DFT results

ωB97X-D3(BJ) gives gaseous SnClI⁻ (doublet, anion of: chloroiodotin) a Hirshfeld charge on Sn of -0.16 e, a Hirshfeld charge on Cl of -0.42 e, a Hirshfeld charge on I of -0.42 e, a Hirshfeld spin population on the Sn atom of 0.87, a Hirshfeld spin population on the Cl atom of 0.06 and a Hirshfeld spin population on the I atom of 0.07.